Simulation summary

| Compound | Symmetry | System | Functional | Remark | Result |
|---|---|---|---|---|---|
| Ag2ZnSiTe4 | I-4 | Co on Zn's site, in the growth that favours it most | r2SCAN+rVV10 with HSE06 band edges | - | defect formation energy at mid-gap 0.67 eV |
| Mg<sub>2</sub>GeO<sub>4</sub> (magnesium orthogermanate) | Imma, no. 74 | O vacancy, 8i, frac. coords. 0.22 0.25 0.0, growth conditions minimizing the defect's E<sub>form</sub> | r2SCAN with HSE06 band edges | - | formation energy at the VBM for charge state +2 -3.30 eV; formation energy at the VBM for charge state +1 -0.22 eV; formation energy at the VBM for charge state 0 2.96 eV; formation energy at the VBM for charge state -1 7.93 eV; formation energy at the VBM for charge state -2 13.18 eV |
| anti-K2NiF4-type Ca<sub>4</sub>Sb<sub>2</sub>O | - | (101) slab, terminated by a half layer of CaO over Ca | r2SCAN+rVV10 | - | outward shift δz of outer Ca atoms with respect to mid-slab -0.03 Å; outward shift δz of outer O atoms with respect to mid-slab -0.21 Å |
| La<sub>2</sub>NiBi | Pnma, no. 62 | (100) slab, terminated by Bi over La and Ni | r2SCAN+rVV10 | - | outward shift δz of outer Bi atoms with respect to mid-slab -0.01 Å |
| alpha-quartz germanium dioxide | - | N replacing O complexed with an O vacancy | hybrid DFT (HSE06) | N_O–v_O(+2) has rearranged away from the named sites; a lower state of N_O–v_O(+2) may be missing | total magnetic moment in charge state +2 1 Bohr magnetons |
| TiCl<sub>3</sub> (titanium trichloride) | C2/c, no. 15 | (001) slab, terminated by 3 Cl over 2 Ti, pattern: 2 of 2 that end so, from the bulk band edges | r2SCAN+U+rVV10 | - | E<sub>vac</sub> − E<sub>CBM</sub> 4.94 eV |
| MgSi(P<sub>0.6335</sub>As<sub>0.3665</sub>)<sub>2</sub> | I-42d, no. 122 | randomly mixed alloy | hybrid DFT (HSE06) | - | computed fundamental gap including spin–orbit effects 1.85 eV; computed bowing constant of the band gap 0.27 eV |
| InP (indium phosphide) | - | indium–phosphorus divacancy | hybrid DFT (HSE06) | v_In–v_P(+2) can rearrange into a lower defect; at or just beyond a band edge in HSE06 | (2+/1+) charge transition level above the VBM -0.05 eV; (2+/1+) charge transition level below the CBM 1.40 eV |
| Cu2CdGeSe2S2 | Fmm2 | F on Se's site, in the growth that favours it most | r2SCAN with HSE06 band edges | - | formation energy at the VBM for charge state +1 0.56 eV; formation energy at the VBM for charge state -1 2.17 eV |
| vacancy-ordered double perovskite rubidium hexachlorozirconate | Fm-3m, no. 225 | (110) slab, terminated by a half layer of Cl over Rb<sub>2</sub>ZrCl<sub>2</sub>, from the bulk band edges | hybrid DFT (HSE06) | - | E<sub>vac</sub> − E<sub>CBM</sub> 3.39 eV |
| Y<sub>3</sub>Ge<sub>4</sub> | Cmcm, no. 63 | (010) slab, terminated by 2 Ge over Y | DFT (r2SCAN) | - | electron work function 3.57 eV |
| AgInSeS | I2<sub>1</sub>2<sub>1</sub>2<sub>1</sub>, no. 24 | (011) slab, terminated by S over In, from the bulk band edges | r2SCAN+rVV10 | - | E<sub>vac</sub> − E<sub>CBM</sub> 5.27 eV |
| TeSe | P1, no. 1 | Sb replacing Se, at (0.73, 0.77, 0.84), Wyckoff 1a | DD-RSH-CAM | - | (0/1−) charge transition level above the VBM 0.00 eV; (0/1−) charge transition level below the CBM 0.89 eV |
| pyrite-type SiAs2 | Pa-3 | (201) surface, ending in As over As | DFT (r2SCAN) | - | outward shift δz of outer As atoms with respect to mid-slab -0.22 Å |
| BaAgAs | P6<sub>3</sub>/mmc, no. 194 | Sr replacing Ag | hybrid DFT (HSE06) | - | (1+/0) charge transition level above the VBM 0.69 eV; (1+/0) charge transition level below the CBM 0.00 eV |
| Zr5Ni4Al | P4/m | (110) surface, ending in half a plane of ZrAl over Zr | DFT (r2SCAN) | - | average surface formation energy 2.15 J m⁻²; mean tensile surface stress averaged over in-plane directions 1.5 N/m |